{"compound": "beta-MgPd3", "space_group": "Pm-3m", "system": "(111) surface, 4.5 Å film", "method": "DFT (PBE)", "remark": "doubtful: it includes the strain energy of another functional's geometry", "surface energy γ [J/m2]": 1.20}
{"compound": "ScInO3", "space_group": "R-3", "system": "(0001) surface, 4.8 Å film", "method": "DFT (PBEsol)", "surface energy γ [J/m2]": 1.30}
{"compound": "Mg2Si", "space_group": "Fm-3m", "system": "(110) surface, 6.7 Å film", "method": "PBE+D3(BJ)", "remark": "doubtful: it includes the strain energy of another functional's geometry", "surface energy γ [J/m2]": 1.13}
{"compound": "(111)-oriented L12 Fe3Ge surface", "system": "4.2 Å film", "method": "DFT (PBEsol)", "surface energy γ [J/m2]": 1.88}
{"compound": "(010)-oriented orthorhombic TiPtCuAl3 surface", "space_group": "Amm2", "system": "7.4 Å film", "method": "DFT (PBE)", "remark": "doubtful: it includes the strain energy of another functional's geometry", "surface energy γ [J/m2]": 1.75}
{"compound": "(100)-oriented orthorhombic TiGeSi surface", "space_group": "Fdd2", "system": "4.9 Å film", "method": "DFT (PBEsol)", "surface energy γ [J/m2]": 1.42}
{"compound": "(001)-oriented orthorhombic WMo2 surface", "space_group": "Fmmm", "system": "13.3 Å film", "method": "DFT (PBEsol)", "surface energy γ [J/m2]": 3.16}
{"compound": "(010)-oriented orthorhombic TaW2Mo2 surface", "space_group": "Fmm2", "system": "9.1 Å film", "method": "DFT (PBE)", "surface energy γ [J/m2]": 2.90}
{"compound": "TaV", "space_group": "Cmmm", "system": "(100) surface, 4.8 Å film", "method": "DFT (PBEsol)", "remark": "doubtful: it includes the strain energy of another functional's geometry", "surface energy γ [J/m2]": 2.61}
{"compound": "HgZnTe2", "space_group": "R3m", "system": "(11-20) surface, 9.1 Å film", "method": "PET-MAD-S 1.6 (machine-learned potential)", "surface energy γ [J/m2]": 0.23}
{"compound": "RuIr6", "space_group": "C2/m", "system": "(100) surface, 4.2 Å film", "method": "DFT (PBEsol)", "surface energy γ [J/m2]": 3.55}
{"compound": "(110)-oriented tetragonal RbKBrI surface", "space_group": "P4/mmm", "system": "3.5 Å film", "method": "PET-OMat-S (machine-learned potential)", "surface energy γ [J/m2]": 0.11}
{"compound": "In2GaAlAs4", "space_group": "Cm", "system": "(010) surface, 6.2 Å film", "method": "DFT (PBE)", "remark": "doubtful: it includes the strain energy of another functional's geometry", "surface energy γ [J/m2]": 0.58}
{"compound": "(110)-oriented tetragonal ordered Hf0.5Zr0.5N surface", "space_group": "P4/mmm", "system": "9.0 Å film", "method": "PET-OMat-S (machine-learned potential)", "surface energy γ [J/m2]": 1.13}
{"compound": "(100)-oriented perovskite YTiO3 surface", "space_group": "Pnma", "system": "11.4 Å film", "method": "SevenNet-0 (machine-learned potential)", "surface energy γ [J/m2]": 0.97}
{"compound": "(001)-oriented CrB-type vanadium monoboride surface", "space_group": "Cmcm", "system": "7.4 Å film", "method": "DFT (r2SCAN)", "remark": "doubtful: it includes the strain energy of another functional's geometry", "surface energy γ [J/m2]": 4.02}
{"compound": "Mg2LaNi", "space_group": "Cmcm", "system": "(001) surface, 12.4 Å film", "method": "DFT (PBEsol)", "surface energy γ [J/m2]": 1.01}
{"compound": "(001)-oriented anhydrite-type NaO4Cl surface", "system": "14.2 Å film", "method": "DFT (PBEsol)", "surface energy γ [J/m2]": 0.10}
{"compound": "HfSnO4", "space_group": "Cmmm", "system": "(100) surface, 13.4 Å film", "method": "DFT (PBE)", "surface energy γ [J/m2]": 0.91}
{"compound": "(010)-oriented calcium carbide-II surface", "space_group": "C2/c", "system": "6.1 Å film", "method": "DFT (PBE)", "remark": "doubtful: it includes the strain energy of another functional's geometry", "surface energy γ [J/m2]": 0.88}
{"compound": "(11-20)-oriented rhombohedral TiCrC2 surface", "space_group": "R-3m", "system": "8.8 Å film", "method": "DFT (PBEsol)", "remark": "doubtful", "surface energy γ [J/m2]": 3.07}
{"compound": "(001)-oriented orthorhombic MgAg2 surface", "space_group": "Immm", "system": "13.3 Å film", "method": "DFT (LDA)", "surface energy γ [J/m2]": 1.42}
{"compound": "(010)-oriented monoclinic NaLiAl2O4 surface", "space_group": "C2/m", "system": "7.1 Å film", "method": "SevenNet-l3i5 (machine-learned potential)", "surface energy γ [J/m2]": 1.60}
{"compound": "(111)-oriented cubic Ag3Zn surface", "space_group": "Pm-3m", "system": "11.5 Å film", "method": "vdW-DF", "surface energy γ [J/m2]": 0.85}
{"compound": "(100)-oriented orthorhombic PtPdSi2 surface", "space_group": "Pmn21", "system": "5.3 Å film", "method": "DFT (LDA)", "surface energy γ [J/m2]": 1.75}
{"compound": "(001)-oriented FeSi-type osmium monosilicide surface", "system": "9.6 Å film", "method": "TPSS", "remark": "doubtful: it includes the strain energy of another functional's geometry", "surface energy γ [J/m2]": 2.90}
{"compound": "(010)-oriented orthorhombic TaW2Mo surface", "space_group": "Cmm2", "system": "4.5 Å film", "method": "PET-OMAD-S (machine-learned potential)", "surface energy γ [J/m2]": 3.02}
{"compound": "(110)-oriented monoclinic ordered W0.4Mo0.6 surface", "space_group": "C2/m", "system": "12.6 Å film", "method": "DFT (PBEsol)", "surface energy γ [J/m2]": 3.68}
{"compound": "RuNbO4", "space_group": "Cmmm", "system": "(100) surface, 9.7 Å film", "method": "DFT (PBEsol)", "surface energy γ [J/m2]": 1.21}
{"compound": "chalcopyrite MgSiAs2", "space_group": "I-42d", "system": "(110) surface, 10.5 Å film", "method": "DFT (PBE)", "surface energy γ [J/m2]": 0.62}
{"compound": "(11-20)-oriented trigonal In3PAs2 surface", "space_group": "P3m1", "system": "4.2 Å film", "method": "SevenNet-l3i5 (machine-learned potential)", "surface energy γ [J/m2]": 0.40}
{"compound": "(100)-oriented monoclinic cobalt monogermanide surface", "system": "5.8 Å film", "method": "BLYP", "remark": "doubtful: it includes the strain energy of another functional's geometry", "surface energy γ [J/m2]": 1.07}